Sn4SSeTe2 in R3m, on the lattice of Pb4SSeTe2 | DFT-PBEsol | lowest optical phonon at the zone centre (negative if imaginary) -26.47 cm⁻¹
CuAu-ordered CuInS₂ | DFT-r2SCAN | lowest optical phonon at the zone centre (negative if imaginary) 66.33 cm⁻¹ | mean lattice thermal conductivity at 300 K 9.947 W/(m K) | lattice thermal conductivity across the c axis at 300 K 10.59 W/(m K) | lattice thermal conductivity along the c axis at 300 K 8.666 W/(m K) | mean lattice thermal conductivity at 300 K with a single isotope of each element 10.01 W/(m K) [expt.: CuInS2 (chalcopyrite, I-42d): thermal conductivity 0.037 W/(cm K)]
β-cristobalite SiO₂ in I-42d, no. 122, +2% strain applied along the [110] axis | DFT-PBEsol | lowest optical phonon at the zone centre (negative if imaginary) 113.9 cm⁻¹
orthorhombic Y₂ZrScP₂ in Immm, no. 71, (001) plane strained biaxially by +1.6% | DFT-r2SCAN | lowest optical phonon at the zone centre (negative if imaginary) 122.2 cm⁻¹
tetragonal RbBrF in I4/mmm, no. 139, in the RbIF lattice | PET-MAD-S 1.6 (machine-learned potential) | lowest optical phonon at the zone centre (negative if imaginary) 47.11 cm⁻¹
orthorhombic HgSe in Pnma, no. 62, -2.25% biaxial strain parallel to (100), zero out-of-plane strain | rVV10 | lowest optical phonon at the zone centre (negative if imaginary) 18.60 cm⁻¹
orthorhombic ordered AlP₀.₇₅As₀.₂₅ in Amm2, no. 38 | DFT-r2SCAN | lowest optical phonon at the zone centre (negative if imaginary) 92.94 cm⁻¹ | mean lattice thermal conductivity at 300 K 56.97 W/(m K) | mean lattice thermal conductivity at 300 K with a single isotope of each element 56.97 W/(m K)
orthorhombic InAlAsSb in Pmm2, no. 25, +1.2% strain applied along the [010] axis | DFT-r2SCAN | lowest optical phonon at the zone centre (negative if imaginary) 37.51 cm⁻¹